Calculated properties

| compound | symmetry | case | functional | remark | ΔHf [eV per atom] |
|---|---|---|---|---|---|
| LiOs2CuO6 | R32 | - | AM05 | - | -1.09 |
| Hf4Co7Ge6 (hafnium cobalt germanide) | Im-3m, #229 | - | PBE+rVV10L | doubtful: it includes the strain energy of another functional's geometry | -0.62 |
| Sn4PtS2Se8 | P3m1, #156 | - | DFT (LDA) | doubtful: it includes the strain energy of another functional's geometry | -0.35 |
| Li4Hg2SiGeO8 | Pm, #6 | - | DFT-r2SCAN | doubtful: it includes the strain energy of another functional's geometry | -1.91 |
| Pt2CoNiSi8 (platinum cobalt nickel silicide) | R3m, #160 | - | DFT-PBE | - | -0.41 |
| CoRuSi2 | P4/mmm | - | DFT-PBEsol | - | -0.58 |
| MnNiP (manganese nickel phosphide) | P-62m, #189 | - | PET-OMat-S (machine-learned potential) | - | -0.58 |
| WSSe | - | sheet | DFT-PBE | - | -0.44 |
| CdCu2O3 (cadmium copper oxide) | Cm, #8 | - | DFT-PBE | - | -0.56 |
| GeSb2Se2Te2 | R3m, #160 | - | rev-vdW-DF2 | - | -0.17 |
| Pb2BiNbO6 | Amm2 | - | DFT-PBEsol | doubtful: it includes the strain energy of another functional's geometry | -1.71 |
| NaCrP2S7 | C2 | - | DFT-PBE | - | -0.50 |
| orthorhombic Fe3B | Pnma | - | SevenNet-0 (machine-learned potential) | - | -0.30 |
| CuInCl4 (copper indium chloride) | R-3m, #166 | - | PBE+D3(BJ) | - | -0.74 |
| HfTaSSe3 | P3m1, #156 | - | DFT-r2SCAN | doubtful: it includes the strain energy of another functional's geometry | -1.23 |
| Mg3HgSTe3 | Pmm2 | - | PET-OMat-S (machine-learned potential) | - | -0.75 |
| Li6CTe | P-6m2 | - | DFT-r2SCAN | - | -0.20 |
| intermetallic ErDy4Mn6In18 | I-4, #82 | - | DFT-PBE | - | -0.04 |
| TiWVC2 | R3m | - | PET-OMat-S (machine-learned potential) | - | -0.49 |
| FeCoB (iron cobalt boride) | Fmmm, #69 | - | DFT-PBE | - | -0.27 |
| WMoS3Se | P3m1, #156 | - | r²SCAN+D3(BJ) | - | -0.92 |
| Zn4Te3S | Cc, #9 | P1 atomic arrangement with 42% mixed pairs | PBE+D3(BJ) | doubtful: it includes the strain energy of another functional's geometry | -0.45 |
| ZrVSi4 (zirconium vanadium silicide) | P2/c, #13 | - | AM05 | doubtful: it includes the strain energy of another functional's geometry | -0.60 |
| SrMg2Bi2 | P-3m1 | - | DFT-PBEsol | - | -0.62 |